formula  symmetry  system  theory  remark  result
hexagonal silicon carbide  P6_3mc  polytype 4H, shear plane (11-22), shear direction [-1-123], other σ_ij = 0  HSE06 on r²SCAN geometries  the same calculation in r2SCAN missed its lab check  ideal shear strength (estimated at r2SCAN's peak strain) 35.1 GPa
WCl2(NH2)⁺ formation from gas-phase WCl3(NH2) (e⁻ + WCl3(NH2) → WCl2(NH2)⁺ + Cl + 2e⁻)  -  -  B2GP-PLYP-D3(BJ)//ωB97X-D3(BJ)  not checked against measurements; a ground state's spin is unsure  thermochemical threshold energy at 0 K 11.41 eV
splitting of CHCHCH* into C2H2* and CH* on the NiSi2(111) surface with silicon as the outermost layer  -  -  optB88-vdW//rev-vdW-DF2  not checked against measurements  reaction energy (each species adsorbed separately) 1.11 eV
SrNi3Ge2  P63/mmc  -  r²SCAN  not checked against measurements  squared Drude plasma energy (along a) 34.5 eV²; squared Drude plasma energy (along c) 1.37 eV²
hydroxylated monoclinic ZrO2 (-111) facet with 4.5 μ-OH groups per nm²  -  surface Zr atom (bonded to 6 O, and to N of the adsorbate; 1.3 Å below the adsorbate-free surface's top heavy atom) beside intact adsorbed SiMe2(NMe2)2, coverage = 0.75/nm2  r²SCAN ΔSCF on r²SCAN+rVV10 geometries  its lab check passed, but had no case like this; its calibration, in a metal, may not carry over; a bond of the surface opens; less sure for a transition metal in a compound  core-level Zr 3d5/2 binding energy (from the vacuum level of the adsorbate-free surface, calibrated to one measured line) 186.30 eV
polar orthorhombic hafnium oxide  Pca2_1  oxygen-site vacancy neighboring titanium substituting for hafnium, most favourable atomic arrangement for each defect charge  HSE  not checked against measurements  relaxation volume (charge +2, Fermi level at the valence band top) -4.3 Å³; relaxation volume (charge +2, Fermi level at the conduction band bottom) -1.5 Å³; slope of the formation energy with tensile biaxial strain in the (001) plane (charge +2, Fermi level at the valence band top) 14 meV/%; slope of the formation energy with tensile strain under uniaxial stress along [100] (charge +2, Fermi level at the valence band top) -18 meV/%
OH⁻-induced Si–Si cleavage of Si(SiH3)2F-SiH3 in water (cluster model for Si)  -  explicit solvation by 3 further H2O, 1 mol dm⁻³ etchant, by an associative mechanism  LC-ωPBE-D3(BJ)/SMD//B3LYP-D4  this method missed its lab check; no saddle was found, so a constrained structure stands in for it  Gibbs energy of the second transition state relative to the separated reactants (Si-Si breaks, 25 °C) 33.9 kJ/mol
a Si dangling bond (backed by three Si) near the interface of HfSiO4 on Si(001)  -  0.5 Å into the Si from interface 2, the lower (001) face of Si against HfSiO4, total charge +1, reaction: Si-H + H in a bond of the channel → bare Si + H2  r²SCAN + transition-state theory with a kT/h prefactor  one path at one site in one model; the H2 is bound to the site; the same calculation in HSE06 missed its lab check  log10 of the zero-point-corrected forward rate per second (at 125 °C) 4.6; log10 of the zero-point-corrected forward rate per second (at 400 °C) 8.2; log10 of the zero-point-corrected reverse rate per second (at 125 °C) 7.0; log10 of the zero-point-corrected reverse rate per second (at 400 °C) 9.6
clean TiN(100)  -  reaction [C2H6N]* + Mo(C6H6)2 → [C2H6N]Mo(C6H6)* + C6H6 at a full inhibitor layer of bis(dimethylamino)dimethylsilane (bound by SiMe2(NMe2)2 → SiC4H12N* + C2H6N*; 1.1 per nm²), 1.78 nm² of surface per supercell  rev-vdW-DF2//r²SCAN+rVV10  not checked against measurements; from a constrained structure, not a true saddle; its electronic state is in doubt; the true top may be higher  activation barrier (from the adsorbed state) 2.11 eV
single Au atom on free-standing monolayer 1H-MoS2 doped with O at both S sites of one column  -  at its final position after adsorption  r²SCAN+rVV10  -  Bader charge of Au 0.04 e; Hirshfeld moment of Au 0.57 μB; net spin moment 1 μB; shortest Au-S distance 2.55 Å
a 3-atom Mo cluster on hydroxylated α-Al2O3(0001), with 15.3 bridging OH per nm²  -  lowest form found, unreacted with the surface  r²SCAN+rVV10  this method missed its lab check  energy per atom relative to the bulk metal 3.87 eV; binding energy per atom against free atoms (positive if bound) 2.11 eV
hexagonal gallium nitride  P6_3mc  1/3[1-100](0001) slip, glide set, ε_⊥ = +3% (tension positive), work against the corresponding fixed normal stress included  r²SCAN  not checked against measurements  unstable stacking fault energy (relaxed only along the normal) 1729 mJ/m²; fraction of the slip at the energy's maximum (relaxed only along the normal) 0.5; greatest restoring stress (relaxed only along the normal) 30.23 GPa; fault energy after the whole slip (relaxed only along the normal) 44.5 mJ/m²